Relaxed structures from a DFT study of interstitial O near the interface of amorphous Al2O3 on amorphous In3GaZn2O8

They can include metastable forms and reference structures, such as a clean host or a free molecule. Learned potentials proposed many of the starting structures, and made any amorphous part.

A periodic cell (Al104Ga20In60O317Zn40, charge -2), relaxed in HSE06:
541
Lattice="11 11 0 -11 11 0 0 0 26.1985" pbc="T T T"
O -3.452 9.452 0.241
O 7.531 9.459 0.233
O 0.339 10.05 0.217
O 0.322 21.056 0.182
In -2.776 3.527 0.371
In -2.777 14.532 0.413
In 2.587 3.736 0.647
O -5.505 7.177 0.572
O 5.5 7.174 0.614
In 2.561 14.709 0.672
Zn -4.046 11.229 0.768
Zn 6.957 11.227 0.814
Zn -7.404 11.325 0.756
Zn 3.608 11.285 0.791
O -1.756 5.181 0.92
O -1.743 16.165 1.018
Ga 5.703 16.289 1.018
In 3.441 7.431 1.144
O 1.296 7.697 1.143
In -1.608 9.077 1.093
O -5.002 14.186 1.116
O 5.97 14.18 1.117
Ga -5.278 16.29 1.088
In 3.443 18.466 1.101
O 1.293 18.706 1.13
In -1.63 20.072 1.081
O 3.85 5.205 1.443
In 0.11 5.972 1.422
O 3.838 16.209 1.403
In 0.11 16.989 1.439
Zn 0.044 2.376 1.585
O -1.834 2.231 1.652
O -7.74 9.661 1.744
O -1.847 13.255 1.715
Zn 0.031 13.342 1.662
O 3.256 9.628 1.787
Zn -9.683 9.722 1.944
O -7.714 13.005 1.887
O 3.26 12.995 1.917
Zn 1.311 9.687 2.003
O 1.038 3.95 2.219
O 1.023 14.935 2.284
O -1.493 7.45 2.381
O -5.11 11.116 2.383
O 5.847 11.123 2.399
O -1.533 18.481 2.405
O -10.149 11.755 2.529
Zn -2.557 5.733 2.625
O -2.118 10.469 2.598
O 8.836 10.485 2.564
O 0.838 11.728 2.63
O -4.491 5.679 2.695
In -5.622 13.088 2.74
O -4.436 16.699 2.741
Zn -2.518 16.722 2.726
In 5.329 13.106 2.755
O -7.104 7.247 3.153
O 3.888 7.188 3.215
Zn 4.096 16.149 3.411
Zn -2.182 2.695 3.482
Zn 4.036 5.122 3.521
Ga 10.311 11.084 3.479
Ga -8.651 12.509 3.463
Ga 2.323 12.509 3.501
O 0.609 6.43 3.599
In -6.765 9.434 3.599
In 4.212 9.397 3.646
Ga -0.692 10.988 3.632
Zn -2.146 13.686 3.559
O 0.554 17.488 3.62
O 0.23 20.435 3.633
O 0.262 9.361 3.713
O -1.64 4.491 3.877
O 7.12 12.939 3.937
O -3.846 12.936 3.996
O -6.184 14.507 4.048
O -1.573 15.481 4.038
Ga -0.763 7.643 4.117
O -4.869 8.92 4.131
In -3.758 10.694 4.149
O 4.698 14.479 4.149
Ga -0.816 18.734 4.128
O 6.122 8.924 4.175
In 7.235 10.704 4.178
In 0.655 4.324 4.265
O -7.441 11.345 4.273
O 3.518 11.334 4.299
In 0.626 15.416 4.326
Zn 2.3 18.09 4.311
Zn 2.312 7.045 4.422
In -4.597 6.9 4.533
O -1.044 1.471 4.566
In 6.409 6.904 4.594
O -0.954 12.48 4.626
O 1.653 2.49 4.808
O 2.648 16.254 4.829
O -2.48 7.142 4.943
O 1.746 13.568 4.9
O 2.635 5.22 5.02
O -2.475 18.162 5.011
O -8.092 8.699 5.226
O 2.967 8.677 5.288
Zn 1.154 20.504 5.393
Zn 1.181 9.37 5.519
O -2.117 10.169 5.537
O -4.235 4.982 5.612
O 8.787 10.198 5.632
In 6.265 13.843 5.614
In -4.782 13.967 5.597
O -4.165 16.047 5.7
In -2.139 4.942 5.926
O -0.148 7.947 5.945
O -0.187 19.116 5.901
O -4.658 11.429 5.99
O 6.285 11.479 5.992
O -0.074 4.719 6.113
Zn 4.28 11.506 6.071
Zn -6.677 11.632 6.057
In -2.059 15.994 6.068
O -5.831 6.996 6.243
In 3.076 14.888 6.237
O 0.097 15.879 6.303
O 5.225 7.018 6.364
Zn 1.199 1.649 6.519
In -1.881 12.072 6.468
In 9.22 12.087 6.5
Zn 1.121 12.578 6.544
O 4.471 13.399 6.605
O -6.52 13.497 6.604
O -2.923 2.951 6.717
O -2.926 13.97 6.729
In -2.128 8.387 6.786
In 2.616 4.471 6.91
O -9.894 10.689 6.859
O 1.074 10.66 6.893
In -2.154 19.445 6.873
Zn 0.184 6.382 7.141
In -7.112 8.299 7.116
Zn 0.348 17.608 7.074
Zn -5.168 5.503 7.271
In 3.971 8.32 7.267
Zn -5.12 16.507 7.37
O -0.37 2.109 7.521
O -0.442 13.057 7.519
O -1.817 6.376 7.556
O -6.709 10.328 7.609
O -1.677 17.447 7.644
O 4.301 10.363 7.68
O 2.106 13.813 7.764
O 2.163 2.704 7.865
O 1.981 7.995 7.946
O 1.777 18.793 7.868
O -3.801 8.751 7.957
In -4.561 10.751 7.991
In 6.437 10.82 8.04
O 4.134 15.744 8.045
O 7.242 8.851 8.139
O 4.233 4.774 8.231
Ga 0.938 20.508 8.225
O 1.278 5.338 8.326
Ga 0.999 9.537 8.344
O -2.616 11.524 8.37
O 8.38 11.617 8.395
In -6.901 13.497 8.67
In 4.017 13.576 8.708
In -3.174 13.773 8.84
In 7.806 13.822 8.837
O -0.804 20.178 8.809
O -4.218 4.878 8.885
O -0.777 9.149 8.872
O -4.98 12.689 8.925
O 5.983 12.799 8.866
O -4.149 15.801 8.954
In 0.405 3.281 9.06
In 0.372 14.072 9.091
Zn -2.41 5.644 9.236
O -6.618 8.032 9.203
Zn -2.379 16.637 9.267
O 4.577 8.136 9.397
Zn 2.015 6.759 9.491
O -1.596 3.917 9.737
O -1.546 14.889 9.699
O -9.172 9.707 9.832
Zn 2.256 18.539 9.814
In -4.428 8.15 9.853
O 1.759 9.907 9.946
In -7.038 10.101 9.869
In 3.876 10.12 9.921
O -7.651 12.072 10.024
In 4.816 16.257 10.009
In 6.604 8.317 10.099
In -1.668 11.058 10.136
O 3.331 12.173 10.077
In 4.93 5.159 10.18
O -4.923 10.162 10.183
In 9.328 11.161 10.165
O 6.023 10.4 10.263
O -0.128 1.454 10.357
O -2.494 7.228 10.425
Ga -0.817 8.067 10.421
O -0.197 12.451 10.427
O 1.821 14.784 10.391
Ga -0.853 19.094 10.355
O 1.801 3.694 10.546
O -2.494 18.224 10.453
Zn -9.474 11.578 10.587
O 0.519 17.945 10.647
Zn 1.501 11.624 10.721
O -6.325 14.204 10.743
O 4.662 14.329 10.695
O 0.488 6.887 10.8
Zn 5.979 12.549 10.872
Zn -4.989 12.615 10.938
O -2.993 12.654 10.862
O 7.99 12.716 10.886
O 3.201 6.249 10.998
O 3.198 17.348 11.037
O -4.993 6.536 11.133
O 6.04 6.479 11.271
Ga 3.053 13.824 11.55
O -1.171 20.559 11.524
O -1.163 9.538 11.574
Ga -7.963 13.752 11.595
In -1.684 13.907 11.828
In 1.424 16.333 11.844
In -1.736 2.999 11.85
In 1.449 5.279 11.956
O -7.266 9.516 12.022
O 3.695 9.603 12.063
Zn -3.131 6.424 12.162
In 4.404 7.545 12.16
Zn -3.117 17.333 12.169
In -6.523 7.475 12.297
O -8.866 12.287 12.336
O 2.132 12.418 12.37
O -0.134 15.012 12.452
O -0.192 4.053 12.553
O 6.22 8.646 12.569
O -2.97 15.482 12.643
O -3.001 4.581 12.698
O -5.612 12.199 12.714
O 5.33 12.301 12.69
O -4.785 8.531 12.769
Zn -5.475 10.317 12.81
Zn 5.475 10.41 12.761
O 2.933 15.165 12.828
O 2.953 4.076 12.894
O -0.957 1.438 13.329
Ga -1.079 8.974 13.34
Ga -1.095 19.99 13.296
O -0.936 12.424 13.359
O -2.302 7.588 13.547
O -2.339 18.607 13.495
Ga 0.866 1.448 13.611
In -8.548 9.455 13.643
In 2.439 9.438 13.674
Ga 0.881 12.477 13.654
O 0.605 19.393 13.738
O 0.612 8.374 13.804
O 3.452 7.543 13.973
O 0.89 16.685 14.019
O 3.393 18.522 14.012
O 0.937 5.64 14.129
Ga -5.062 13.008 14.237
Ga 5.895 13.065 14.216
Al -0.033 15.229 14.175
Al -3.523 4.216 14.326
Al -0.027 4.206 14.277
O -5.273 14.853 14.265
O 5.664 14.911 14.296
Al -3.44 15.174 14.309
Zn 3.911 4.467 14.394
Zn 3.828 15.506 14.385
In 7.069 8.522 14.513
O -3.267 13.386 14.534
O 7.701 13.434 14.508
In -3.869 8.517 14.622
O -9.661 10.944 14.574
O 1.353 10.962 14.59
O -4.625 10.462 14.715
O 6.32 10.455 14.663
O 0.967 2.856 14.789
O 9.422 9.957 14.815
O 0.957 13.916 14.789
O -1.579 9.932 14.866
Al 0.747 7.088 15.011
Al 0.745 18.103 14.951
O -1.523 15.477 15.108
In -1.818 12.074 15.248
In 9.17 12.103 15.218
O -1.478 4.441 15.291
O -3.695 5.672 15.428
O -3.703 16.674 15.368
O -7.936 9.377 15.725
O 3.071 9.379 15.733
Al 3.658 7.634 15.825
O 4.067 5.771 15.901
O -0.785 7.256 15.927
Al -7.371 7.633 15.854
O 5.633 7.679 15.916
O 5.249 12.579 15.938
O 4.04 16.775 15.928
O -0.801 18.262 15.857
O -5.377 7.67 15.96
O -5.725 12.566 15.966
Al -2.03 16.978 15.976
Al -2.033 5.994 16.06
O 1.955 6.905 16.246
O 1.911 17.887 16.227
O 3.038 3.527 16.316
Al -1.232 8.968 16.343
Al -9.179 10.518 16.262
Al 1.838 10.53 16.282
Al -4.826 11.063 16.331
Al 6.153 11.068 16.281
O 3.01 14.541 16.318
Al -1.248 19.972 16.282
Al -5.244 5.852 16.423
Al 5.783 5.853 16.391
Al 1.238 13.658 16.548
Al 1.258 2.636 16.556
O 8.069 8.481 16.588
O -0.591 2.054 16.725
Al 2.401 5.198 16.693
O -2.917 8.439 16.651
O -0.593 13.068 16.727
Al 2.371 16.206 16.72
O -3.141 11.388 16.828
O 7.831 11.417 16.775
O -8.91 12.126 16.883
O 2.067 12.15 16.896
O 0.281 20.719 16.932
O 0.681 4.338 17.037
O 0.295 9.734 16.951
Al -6.441 13.867 16.977
Al 4.539 13.872 16.968
O 0.65 15.338 17.069
O -5.258 15.19 17.239
Al -1.22 3.632 17.295
O 5.719 15.189 17.257
O -5.499 9.842 17.412
O 5.501 9.855 17.382
Al -1.213 14.608 17.38
Al -4.472 8.269 17.509
Al 6.54 8.287 17.466
O -2.106 16.188 17.565
O -2.109 5.216 17.654
O -2.949 13.904 17.83
O 8.042 13.919 17.788
O -7.157 7.755 17.876
O 3.876 7.757 17.865
O -4.404 6.417 17.989
O -4.378 17.427 17.954
Al -3.747 4.468 18.136
Al -3.73 15.471 18.119
O -8.415 10.255 18.232
O 2.595 10.27 18.223
Al -6.92 9.407 18.347
Al 4.09 9.412 18.329
Al 7.913 12.265 18.319
O 2.553 5.321 18.45
Al -3.077 12.252 18.359
O -6.789 13.04 18.472
O 4.2 13.043 18.463
O 2.535 16.325 18.473
Al 0.839 9.644 18.683
Al -8.452 12.135 18.712
Al 2.541 12.148 18.723
Al 0.821 20.636 18.669
O 1.438 2.588 18.761
O 1.43 13.598 18.807
Al 2.703 6.984 18.933
Al 1.089 4.396 19.048
Al 2.69 17.985 18.965
O -0.786 3.526 19.131
Al 1.081 15.398 19.086
O 1.324 8.026 19.163
O 6.804 8.57 19.227
O -4.531 11.635 19.168
O 6.468 11.647 19.151
O -0.798 14.522 19.186
O 1.308 19.021 19.172
O -4.199 8.558 19.261
O -0.851 9.125 19.276
O 9.314 11.919 19.348
O -0.861 20.122 19.277
O 0.043 5.793 19.438
O -1.672 11.916 19.383
Al -0.123 1.882 19.484
O -10.229 11.232 19.539
Al -0.115 12.88 19.535
O 0.022 16.788 19.456
O 0.787 11.234 19.562
Al -3.808 6.829 19.711
Al -3.811 17.843 19.684
O -3.536 4.767 19.887
Al -1.575 5.071 19.885
Al -0.349 7.468 19.906
O -3.519 15.775 19.872
Al -1.584 16.072 19.944
Al -0.36 18.471 19.913
O -2.091 6.84 20.022
Al -5.929 12.574 19.981
Al 5.069 12.577 19.968
O -2.1 17.841 20.032
O -6.49 9.392 20.141
O 4.511 9.398 20.127
Al 9.459 10.395 20.248
Al -4.642 10.024 20.289
Al 6.357 10.027 20.266
Al -1.53 10.383 20.268
O -7.668 11.912 20.406
O 3.334 11.92 20.408
O 3.411 6.815 20.541
O 3.406 17.813 20.565
O 1.819 4.334 20.88
O -5.095 6.425 20.887
O 5.91 6.427 20.865
O 1.803 15.346 20.918
O 7.948 10.241 21.046
O -5.094 13.868 20.975
O 5.886 13.866 20.975
O -3.044 10.238 21.06
O 0.427 1.936 21.234
Al -6.198 7.802 21.308
Al 4.797 7.8 21.292
O 0.429 12.928 21.276
Al -4.882 15.673 21.323
Al 6.113 15.665 21.324
Al -10.072 11.225 21.446
O -5.447 11.403 21.38
O 5.55 11.399 21.366
O 2.064 9.849 21.546
O -8.955 9.852 21.534
Al -7.237 10.509 21.474
Al 3.777 10.519 21.469
Al 0.942 11.216 21.47
O -1.192 4.669 21.585
Al 2.915 5.522 21.622
O 0.122 7.469 21.619
O -1.182 15.664 21.625
O 0.12 18.46 21.627
O -0.603 10.434 21.742
O 10.383 10.444 21.725
Al 2.913 16.527 21.655
O 6.135 8.825 21.945
O -4.859 8.829 21.961
Al 1.34 3.127 22.067
Al 1.339 14.127 22.101
O 4.335 4.603 22.194
O 4.324 15.594 22.217
Al -4.499 12.708 22.311
Al 6.484 12.701 22.306
Al 1.674 8.175 22.387
Al 1.667 19.188 22.386
Al 0.069 5.781 22.488
Al 0.076 16.784 22.519
O -7.412 8.31 22.584
O 3.592 8.277 22.589
Al -3.473 9.61 22.648
Al 7.517 9.608 22.632
O -2.844 13.327 22.7
O 8.141 13.316 22.676
O -3.848 4.874 22.83
O 1.846 6.317 22.778
O -3.847 15.882 22.838
O 1.849 17.334 22.808
Al -2.195 4.141 22.953
O 2.724 13.433 23.019
O -8.271 13.454 23.002
Al -2.192 15.154 22.993
O 0.584 4.066 23.307
O -7.051 10.948 23.273
O 3.958 10.936 23.276
Al -0.579 10.008 23.433
O 0.999 11.433 23.433
O -10.008 11.453 23.404
O 0.599 15.068 23.35
O -2.069 19.916 23.443
Al -0.598 21.009 23.411
O -2.057 8.921 23.458
O -4.011 11.105 23.544
O 6.98 11.096 23.538
Al -6.88 14.427 23.505
Al 4.11 14.411 23.519
O -1.244 5.908 23.72
O -5.439 13.411 23.678
O 5.549 13.396 23.683
O -1.253 16.908 23.738
O 0.704 19.834 23.849
O 0.72 8.822 23.86
Al -8.38 11.891 23.862
Al 2.63 11.869 23.884
O -6.037 6.464 24.046
O 4.952 6.432 24.082
Al -4.497 5.781 24.225
Al -6.908 7.923 24.214
Al 4.087 7.896 24.224
Al 8.545 12.556 24.247
Al -4.498 16.774 24.247
Al -5.622 10.818 24.322
Al 5.38 10.797 24.334
Al -2.437 12.56 24.266
Al -1.803 7.395 24.401
Al -1.819 18.401 24.4
O 9.802 11.333 24.537
O -1.68 3.369 24.575
O -1.184 11.334 24.564
O -1.668 14.371 24.611
O -3.5 7.137 24.82
O -5.663 9.119 24.803
O 5.33 9.097 24.805
O -3.508 18.138 24.833
Al 0.057 3.831 24.952
Al 0.066 14.811 24.991
Al 0.508 0.586 25.331
O -7.009 14.393 25.286
O 3.973 14.374 25.3
O 2.764 19.05 25.342
O 2.772 8.031 25.366
Al 0.522 11.577 25.37
O -8.675 11.598 25.53
O -4.447 4.644 25.576
Al 0.978 8.401 25.63
O 2.34 11.586 25.556
O -3.553 12.796 25.631
O 7.43 12.794 25.618
Al -5.336 13.582 25.577
Al 5.646 13.553 25.583
O -4.424 15.648 25.6
Al 0.962 19.411 25.614
O 0.423 2.303 25.822
O -0.785 7.792 25.768
Al -4.506 8.224 25.81
Al 6.48 8.215 25.828
O 5.157 11.745 25.817
O -5.835 11.767 25.806
O -0.796 18.787 25.768
O 0.435 13.292 25.881
O 1.02 4.917 25.95
O 1.011 15.909 25.989
